Computed values

PuH2Br (No. 166) was studied in r2SCAN+rVV10 shifted to the HSE06 gap, where its optical absorption edge at 1 μm⁻¹ (direct transitions only) equals 3.22 eV, its calculated E_onset − Eg equals 0.07 eV, its optical absorption edge at 10 μm⁻¹ (direct transitions only) equals 3.28 eV, its absorption coefficient at 589 nm from direct transitions equals 0.00 per μm and its ideal solar cell efficiency for a 0.5 μm thick absorber with direct absorption only equals 2.5 %.